Calculated properties

r²SCAN run on MgCuAu6 (P4/mmm) finished: absorption of a small sphere in water (400 to 700 nm) = 27 μm²/μm³, absorption of a small sphere in water (700 to 1350 nm) = 1.3 μm²/μm³
r²SCAN run on La3ZrAl8 (R3m) finished: absorption of a small sphere in water (400 to 700 nm) = 11 μm²/μm³, absorption of a small sphere in water (700 to 1350 nm) = 3.7 μm²/μm³
r²SCAN run on Y2Pt4InGa3 (P-4m2) finished: absorption of a small sphere in water (400 to 700 nm) = 23 μm²/μm³, absorption of a small sphere in water (700 to 1350 nm) = 5.1 μm²/μm³
r²SCAN run on Y5ScRh6 (Cmmm) finished: absorption of a small sphere in water (400 to 700 nm) = 23 μm²/μm³, absorption of a small sphere in water (700 to 1350 nm) = 6.1 μm²/μm³
r²SCAN run on MoPd2Ag (P4/mmm) finished: absorption of a small sphere in water (400 to 700 nm) = 12 μm²/μm³, absorption of a small sphere in water (700 to 1350 nm) = 4.2 μm²/μm³
r²SCAN run on Cu2Ag (I4/mmm) finished: absorption of a small sphere in water (400 to 700 nm) = 30 μm²/μm³, absorption of a small sphere in water (700 to 1350 nm) = 1.1 μm²/μm³
r²SCAN run on Sr2AuIn7 (P4mm) finished: absorption of a small sphere in water (400 to 700 nm) = 12 μm²/μm³, absorption of a small sphere in water (700 to 1350 nm) = 4.5 μm²/μm³
r²SCAN run on Ti3PtAl2N (Fd-3m) finished: absorption of a small sphere in water (400 to 700 nm) = 17 μm²/μm³, absorption of a small sphere in water (700 to 1350 nm) = 4.9 μm²/μm³